First-principles data

Calculations on a rhenium dopant on a scandium site (Re$_\text{Sc}$) in rock-salt scandium monoselenide (Re doping level: 25%) with DFT (LDA) yield a N(E) within ~0.4 eV of E$_{F}$ of 0.548 states/eV per atom.
With hybrid DFT (HSE06), we obtain for a neutral W vacancy (site 2 of 2) in VW4Si10 [Fmmm] (45-atom cell, from the pure elements) (remark: doubtful: it includes the strain energy of another functional's geometry) a defect formation enthalpy ΔH$_{f}$ of 4.0 eV.
Calculations on a 2D sheet of Ca2 I6 Mn1 [R$\bar{3}$, #148] (N = 2 layers) with optB88-vdW yield a net magnetic moment μ of 0.6 μB/atom.
Calculations on the (1 1 0) facet of Nb2 Ru5 Ti3 [P2/m, #10] (5.6-Å-thick slab) with HISS (remark: doubtful: it includes the strain energy of another functional's geometry) yield a surface energy σ of 3.1 J/m^2.
Calculations on the (11-20) surface of CsYMnBr6 [P312] (10.5 Å film) with r2SCAN+rVV10 yield a highest spin magnetic moment among all atomic sites of 4.597 μ_B.
Calculations on a neutral S-on-Se antisite in SnPtS3Se [C2/m] (48-atom cell) with GW (G0W0@PBEsol) yield a computed widest gap in the density of states around E$_{F}$ of 1.387 eV and a computed highest occupied to lowest unoccupied eigenvalue gap of 1.387 eV.
With HSE03, we obtain for neutral magnesium on the gold site (Mg$_\text{Au}$) (site 3 of 3) in Au4 Ge3 Mg1 Sr2 [P$\bar{4}$m2, #115] (30-atom simulation cell) a N(E) within ~0.4 eV of E$_{F}$ of 0.360 states/eV per atom.
With HSEsol, we obtain for a neutral titanium-site vacancy (V$_\text{Ti}$) (site 2 of 2) in Se10 Ti4 Zr1 [P$\bar{3}$m1, #164] (45-atom simulation cell) a N(E) within ~0.4 eV of E$_{F}$ of 0.212 states/eV per atom.